First-principles data

- ordered Ge0.25Si0.75O2 (space group C2/m): GGA-PBEsol (remark: doubtful: it includes the strain energy of another functional's geometry) formation energy from the elements -2.5 eV per atom
- ordered InP0.75As0.25 (space group Amm2): PBE+D3(BJ) formation energy from the elements -0.2 eV per atom
- Si2Al3 (space group Immm): GGA-PBEsol formation energy from the elements 0.1 eV per atom
- TaGaO4 (space group I41/amd): r²SCAN formation energy from the elements -2.6 eV per atom
- HfGaAs2F (space group P-6m2): PET-MAD-S 1.6 (machine-learned potential) formation energy from the elements -1.0 eV per atom
- FeAlNi2 (space group P4/mmm): GGA-PBE formation energy from the elements -0.3 eV per atom
- Ge3S2Se (space group P-3m1): GGA-PBEsol formation energy from the elements -0.3 eV per atom
- HfCo2P12 (space group C2/c): GGA-PBE formation energy from the elements -0.4 eV per atom
- Pb2TaSnO6 (space group P4/mmm): r²SCAN formation energy from the elements -1.9 eV per atom
- Mg2AsI (space group P3m1): GGA-PBEsol formation energy from the elements -0.8 eV per atom
- LiPSe2 (space group C2/m): PET-OMat-S (machine-learned potential) formation energy from the elements -0.5 eV per atom
- TiMoCN (space group R3m): PET-MAD-S 1.6 (machine-learned potential) formation energy from the elements -0.9 eV per atom
- Y2OTe2 (space group P-6m2): r²SCAN formation energy from the elements -2.2 eV per atom
- ZnGe2HfO5 (space group P3m1): DFT-LDA (remark: doubtful: it includes the strain energy of another functional's geometry) formation energy from the elements -2.0 eV per atom
- ordered Hg0.25Zn0.75S0.5Se0.5 (space group P3m1): WC formation energy from the elements -0.6 eV per atom
- Ca3CdF8 (space group Pm-3m): PBE+D3(BJ) formation energy from the elements -3.5 eV per atom
- MoNbSe3Te (space group P3m1): vdW-DF-cx formation energy from the elements -0.7 eV per atom
- AlGaBN3 (space group P3m1): GGA-PBE (remark: doubtful: it includes the strain energy of another functional's geometry) formation energy from the elements -0.7 eV per atom
- SnTe (space group P-6m2): GGA-PBE formation energy from the elements -0.2 eV per atom; vs measured: SnTe (Fm-3m): formation enthalpy -60.7 kJ/mol, or -0.315 eV/atom (298 K)
- AgTa (space group Cmmm): GGA-PBE (remark: doubtful: it includes the strain energy of another functional's geometry) formation energy from the elements 0.4 eV per atom
- Ti2SnSiO8 (space group Pmmm): r2SCAN+rVV10 (remark: doubtful: it includes the strain energy of another functional's geometry) formation energy from the elements -2.8 eV per atom
- Ba2SbNbTe6 (space group P-3m1): PET-MAD-S 1.6 (machine-learned potential) formation energy from the elements -0.9 eV per atom
- Cd7S4Se3 (space group R3m): PET-MAD-S 1.6+D3(BJ) (machine-learned potential) formation energy from the elements -0.8 eV per atom
- Sn2Cu3Ag3 (space group Pmm2): GGA-PBEsol formation energy from the elements 0.0 eV per atom
- ordered MoS0.5Se1.5 (space group P3m1): GGA-PBE (remark: doubtful: it includes the strain energy of another functional's geometry) formation energy from the elements -0.7 eV per atom
- NiCoLa2Se6 (space group R-3): MACE-MPA-0 (machine-learned potential) formation energy from the elements -1.0 eV per atom
- HfZr4Ti3Si8 (space group Pm): LAK (remark: doubtful: it includes the strain energy of another functional's geometry) formation energy from the elements -0.8 eV per atom
- Nb3Si4C5Ge2 (space group Cm): MACE-MPA-0 (machine-learned potential) formation energy from the elements 0.0 eV per atom
- SnAgMgLi (space group F-43m): GGA-PBEsol formation energy from the elements -0.3 eV per atom
- ordered Ge0.75Si0.25O2 (space group Immm): GGA-PBEsol formation energy from the elements -1.9 eV per atom
- IrPdRuSi6 (space group P3m1): MACE-MPA-0 (machine-learned potential) formation energy from the elements -0.3 eV per atom
- ordered Mg0.125Hg0.875O (space group P3m1): GGA-PBE (remark: doubtful: it includes the strain energy of another functional's geometry) formation energy from the elements -0.4 eV per atom